Simulation summary

Task: estimate the HISS + transition-state theory with r2SCAN prefactors result for substitutional Cl at the O site in low-density amorphous InGaZnO4 (ρ = 5.24 g/cm³) (site mean) (remark: a learned potential made the glass; not checked against measurements; only 4 of 8 sites gave a value; a lower hop is often missed; one hop doesn't show how mobile it is).
Answer: log₁₀ of the minimum-barrier Cl site-to-site hop rate (per s), charge +1, at 100 °C -9.3, log₁₀ of the minimum-barrier Cl site-to-site hop rate (per s), charge +1, at 250 °C -2.9 and log₁₀ of the minimum-barrier Cl site-to-site hop rate (per s), charge +1, at 400 °C 0.6